trigonal AgZnGa in P3m1, (11-20) facet, 8.8 Å film
functional: HSE06
average DOS within approximately ±0.2 eV of the Fermi level: 0.247 states/eV per atom

ScCuGa2 in Cmcm
functional: PBEsol
Debye temperature from elastic constants: 400.5 K